Computed values

Formula	Space group	Case	Method	Remark	Result
monoclinic GaAlB₂N₄	Cm	-	GGA-PBEsol	-	bulk elastic modulus 260 GPa
trigonal Hf₃CN₂	P3̄m1	neutral C monovacancy (VC), supercell size: 24 atoms, reference: pure elements	PET-OMat-S (machine-learned potential)	-	E_f 2.11 eV
WMo3Se4Te4	P3m1	Bi substituting for Te (site 1 of 4), 1 in 16	PET-MAD-S 1.6 (machine-learned potential)	doubtful: it includes the strain energy of another functional's geometry	ΔE_sub 0.94 eV
cubic Li₃NbTe₄	P4̄3m	-	GGA-PBEsol	-	density 3.731 g/cm3; mean NN distance 2.669 Å; cell parameter a 6.525 Å; Te–neighbour distance averaged over the 4 closest atoms 2.725 Å